DFT results

Calculations on Pt substituting for Cu in LaCu2In in Fm-3m (1 in 16) with r²SCAN yield a lattice parameter a of 6.866 Å, a mean dopant-site bond length (CN = 8) of 2.985 Å and a volumetric strain based on volume per atom of 0.565 %.
With r²SCAN, we obtain for Sn-site Al (site 3 of 4) in ordered Ge₀.₂Sn₀.₈ in C2/m (1 in 24) a density of states N(E) averaged over approximately EF ± 0.4 eV of 0.124 states/eV per atom.